Calculated properties

binary-encounter-Bethe (BEB) theory on Hartree-Fock orbitals with an ωB97M-V threshold gives gaseous YH(OMe)2 (name: hydridodimethoxoyttrium) (remark: not checked against measurements; Hartree-Fock's electronic state may differ from DFT's) an electron-impact TICS at 10 eV of 0.241 Å², an electron-impact TICS at 12 eV of 0.859 Å², an electron-impact TICS at 15 eV of 2.34 Å², an electron-impact TICS at 20 eV of 5.07 Å², an electron-impact TICS at 30 eV of 9.03 Å² and an electron-impact TICS at 50 eV of 12.4 Å².
r2SCAN+rVV10//PBE0-D3(BJ) gives the gas-phase reaction Rh(EtCp)(chd) → Rh(cyclo[CH2CHCHCHCHCH]) + EtCpH (EtCpH: 1-ethylcyclopentadiene, chd: 1,3-cyclohexadiene) (remark: not checked against measurements; a ground state's spin is unsure) a reaction enthalpy at 298 K of 366.4 kJ mol⁻¹.